First-principles data

When ordered In<sub>0.25</sub>Ga<sub>0.75</sub>S (R3m) (pressurized to 4 GPa) is calculated with MS0, the hole effective mass (harmonic mean over directions) is 0.383 m₀. When Cd<sub>4</sub>O<sub>8</sub>SiSn (P2/m) (pressurized to 6 GPa) is calculated with r2SCAN meta-GGA (remark: doubtful), the hole effective mass (harmonic mean over directions) is 5.147 m₀. When C<sub>14</sub>H<sub>26</sub>NiO<sub>6</sub> (P-1) is calculated with r2SCAN meta-GGA (remark: doubtful), the hole effective mass (harmonic mean over directions) is 6.384 m₀. We ran r2SCAN meta-GGA on scheelite-type BaMoO4 (I41/a) (-1.5% uniaxial strain along [100]) and found that its hole effective mass (harmonic mean over directions) is 3.124 m₀, its strain energy per atom is 0.686 meV per atom and its uniaxial normal stress (compression negative) is -0.754 GPa. We ran rev-vdW-DF2 on BiNS2F6 (Cmmm) (+2.25% shear strain between [100] and [010]) (remark: doubtful) and found that its hole effective mass (harmonic mean over directions) is 2.036 m₀. When C6H4F8N2O6 (P-1) (-0.5% uniaxial strain along [100]) is calculated with r2SCAN+rVV10 (remark: doubtful), the hole effective mass (harmonic mean over directions) is 4.740 m₀. When GeMg<sub>2</sub>O<sub>6</sub>Sn<sub>3</sub> (Cm) (lattice parameters set to Mg<sub>2</sub>CdSn<sub>3</sub>O<sub>6</sub> values) is calculated with DFT (PBEsol), the hole effective mass (harmonic mean over directions) is 2.586 m₀. When C<sub>7</sub>H<sub>5</sub>I<sub>2</sub>NO<sub>2</sub> (P-1) is calculated with r2SCAN+D3(BJ), the hole effective mass (harmonic mean over directions) is 2.076 m₀. When Cd<sub>5</sub>OTe<sub>4</sub> (I-4m2) is calculated with mTASK, the hole effective mass (harmonic mean over directions) is 0.774 m₀. We ran r2SCAN+D3(BJ) on C<sub>12</sub>H<sub>12</sub>S<sub>4</sub> (P2<sub>1</sub>/c) and found that its hole effective mass (harmonic mean over directions) is 0.858 m₀. We ran DFT-LDA on Mg6SSe4Te (P3m1) and found that its hole effective mass (harmonic mean over directions) is 0.492 m₀. When α-mercuric sulfide (pressurized to 1.5 GPa) is calculated with r2SCAN+D3(BJ), the hole effective mass (harmonic mean over directions) is 1.113 m₀. When a 2D sheet of ordered HfS<sub>1.5</sub>Se<sub>0.5</sub> is calculated with GLLB-SC, the hole effective mass (harmonic mean over directions) is 0.268 m₀. We ran rVV10 on ordered Sn<sub>1.5</sub>Ge<sub>1.5</sub>Cl<sub>8</sub> (P1) ([100] axis strained uniaxially by +3%) and found that its hole effective mass (harmonic mean over directions) is 1.419 m₀, its strain energy per atom is 2.029 meV per atom and its uniaxial normal stress (compression negative) is 0.799 GPa. When Ba<sub>4</sub>Bi<sub>2</sub>S (I4/mmm) (pressurized to 3 GPa) is calculated with SG4, the hole effective mass (harmonic mean over directions) is 0.402 m₀. When As<sub>2</sub>CsGe<sub>2</sub>K (P3m1) is calculated with DFT (PBEsol) (remark: doubtful: the gap is so narrow that the bands may be inverted), the hole effective mass (harmonic mean over directions) is 0.214 m₀. We ran DFT-LDA on Cl<sub>6</sub>CrInSn (P3) (remark: doubtful) and found that its hole effective mass (harmonic mean over directions) is 2.374 m₀. When PbS<sub>7</sub>Zn<sub>6</sub> (R3m) (lattice parameters set to CdZn<sub>6</sub>S<sub>7</sub> values) is calculated with DFT (PBEsol), the hole effective mass (harmonic mean over directions) is 0.734 m₀. When AgCdPS4 (I-4) (on the lattice of NaCdPS4) is calculated with WC, the hole effective mass (harmonic mean over directions) is 1.002 m₀. When BaCl<sub>3</sub>Rb (R-3) is calculated with r2SCAN meta-GGA (remark: doubtful: two programs disagree under PBEsol), the hole effective mass (harmonic mean over directions) is 2.680 m₀. When ordered Rb<sub>0.25</sub>K<sub>1.75</sub>O (Imm2) is calculated with DFT (PBEsol) (remark: doubtful), the hole effective mass (harmonic mean over directions) is 2.929 m₀. When C<sub>6</sub>H<sub>14</sub>O<sub>5</sub> (C2) (pressurized to 4.5 GPa) is calculated with rVV10 (remark: doubtful), the hole effective mass (harmonic mean over directions) is 2.107 m₀. When AgAl3As2Se2 (P-4m2) is calculated with r2SCAN meta-GGA, the hole effective mass (harmonic mean over directions) is 0.416 m₀. We ran r2SCAN+D3(BJ) on C<sub>10</sub>H<sub>6</sub>Tl<sub>2</sub>F<sub>4</sub>N<sub>4</sub> (C2/m) (pressurized to 2 GPa) (remark: doubtful) and found that its hole effective mass (harmonic mean over directions) is 2.214 m₀. We ran AK13 on LiGaSnSe4 (Aem2) (remark: doubtful) and found that its hole effective mass (harmonic mean over directions) is 1.292 m₀. We ran rVV10 on C<sub>8</sub>H<sub>20</sub>Cu<sub>2</sub>I<sub>2</sub>N<sub>4</sub>S<sub>4</sub> (P-1) (pressurized to 0.5 GPa) (remark: doubtful) and found that its hole effective mass (harmonic mean over directions) is 3.921 m₀. When Cl<sub>8</sub>KNaTl<sub>2</sub> (I-4) is calculated with DFT (PBEsol) (remark: doubtful), the hole effective mass (harmonic mean over directions) is 2.579 m₀. We ran r2SCAN meta-GGA on SSe<sub>4</sub>Sn<sub>4</sub>Sr (Immm) (remark: doubtful: the gap is so narrow that the bands may be inverted) and found that its hole effective mass (harmonic mean over directions) is 0.088 m₀. We ran optB88-vdW on rhombohedral boron nitride (pressurized to 4.5 GPa) (remark: doubtful) and found that its hole effective mass (harmonic mean over directions) is 0.916 m₀. When C<sub>14</sub>H<sub>8</sub>S<sub>2</sub> (P2<sub>1</sub>/c) is calculated with optB88-vdW, the hole effective mass (harmonic mean over directions) is 3.138 m₀. We ran r2SCAN meta-GGA on As<sub>2</sub>CdLaLi (P3m1) (under biaxial strain of -0.75% in the (0001) plane) and found that its hole effective mass (harmonic mean over directions) is 0.261 m₀, its strain energy per atom is 1.031 meV per atom and its average in-plane normal stress (+ tensile, − compressive) is -0.923 GPa. When GaAl4N5 (I4/m) (-4.5% uniaxial strain along [100], other dimensions held) is calculated with mBJ (remark: doubtful), the hole effective mass (harmonic mean over directions) is 0.716 m₀.